{"compound": "GaLi4H4", "space_group": "I4/m, no. 87", "method": "PET-OMat-S (machine-learned potential)", "elastic constant C44 [GPa]": 45.93, "Poisson's ratio (Hill average)": 0.118, "longitudinal speed of sound in a polycrystal [km/s]": 6.459, "transverse speed of sound in a polycrystal [km/s]": 4.251, "elastic Debye temperature [K]": 647.4}
{"compound": "Ga3As2Sb", "space_group": "P3m1, no. 156", "system": "with the lattice vectors of In3As2Sb", "method": "SevenNet-l3i5 (machine-learned potential)", "elastic constant C44 [GPa]": 20.24, "Poisson's ratio (Hill average)": 0.085, "longitudinal speed of sound in a polycrystal [km/s]": 3.374, "transverse speed of sound in a polycrystal [km/s]": 2.272, "elastic Debye temperature [K]": 232.7}
{"compound": "B1 ZrN", "method": "GGA-PBE", "elastic constant C44 [GPa]": 119.3, "Poisson's ratio (Hill average)": 0.249, "longitudinal speed of sound in a polycrystal [km/s]": 7.922, "transverse speed of sound in a polycrystal [km/s]": 4.579, "elastic Debye temperature [K]": 660.2, "lab value": "C44 = 138 GPa (rock salt), Poisson's ratio = 0.25, Debye temperature = 515 K (B1, calorimetric, computed per mole of metal atoms, not per mole of all atoms, low-temperature specific heat)"}
{"compound": "GeFe2O4", "space_group": "I-42m, no. 121", "method": "PET-OMat-S (machine-learned potential)", "remark": "not the ground state; doubtful: it relaxed to a cell whose proportions differ from the given one's by over 8%", "elastic constant C44 [GPa]": 29.60}